Compound & System & Method & Remark & Quadrupole coupling C_Q of ⁶⁷Zn [MHz] \\
\hline
low-density a-InGaZnO$_{4}$ model with ρ = 4.75 g·cm⁻³ & Zn atom (bonded to 4 O; 3.97 Å from the defect) at interstitial H (charge -1; as a hydroxyl; nearest metals Ga at 2.5 Å, Zn at 2.5 Å, Ga at 2.9 Å, Zn at 2.9 Å and Zn at 3.2 Å) & LAK on r²SCAN geometries & such values missed their lab check; a learned potential made the glass; metals trap two of the electrons, and in HSE06 such forms are almost never as stable as charge +1; includes a lasting rearrangement of the glass & 23.8 \\
a-InGaZnO (In:Ga:Zn = 1:3:6) & Zn atom (bonded to 4 O; to 6 O without the defect; 3.50 Å from the defect) at an O vacancy (charge +2; the missing O was bonded to 2 In, 1 Ga and 1 Zn; nearest metals In at 2.0 Å, Zn at 2.2 Å, Ga at 2.3 Å, In at 2.7 Å and Zn at 3.3 Å) & LAK on r²SCAN geometries & such values missed their lab check; a learned potential made the glass; includes a lasting rearrangement of the glass & -21.2 \\
a-InGaZnO (In:Ga:Zn = 5:1:6) & Zn atom (bonded to 4 O at 1.96 to 2.02 Å), pristine, quenched model 2 & LAK on r²SCAN geometries & such values missed their lab check; a learned potential made the glass; the sign means little, as η is near 1 & 18.4 \\
non-crystalline Ga-Zn oxide of metal composition Ga:Zn = 1:5 & Zn atom (bonded to 4 O at 1.90 to 2.04 Å), pristine, quenched model 2 & HSE06 on r²SCAN geometries & such values missed their lab check; a learned potential made the glass & -14.3 \\
a-InGaZnO (In:Ga:Zn = 1:1:4) & Zn atom (bonded to 4 O; to 5 O without the defect; 2.56 Å from the defect) at an O vacancy (charge +2; the missing O was bonded to 1 Ga and 3 Zn; nearest metals Zn at 2.2 Å, Zn at 2.4 Å, Ga at 2.4 Å, Zn at 2.6 Å and Ga at 3.1 Å) & HSE06 on r²SCAN geometries & such values missed their lab check; a learned potential made the glass & 27.8 \\
non-crystalline In-Zn oxide of metal composition In:Zn = 1:3 & Zn atom (bonded to 4 O; 2.79 Å from the defect) at interstitial H (charge +1; as a hydroxyl; nearest metals Zn at 2.3 Å, Zn at 2.4 Å, Zn at 2.5 Å, Zn at 2.6 Å and Zn at 2.7 Å) & HSE06 on r²SCAN geometries & such values missed their lab check; a learned potential made the glass & 15.1 \\